According to r2SCAN meta-GGA, the (010) surface of LiMgCl2Br (P21/m) (5.6 Å film) has a surface energy of 0.30 J/m².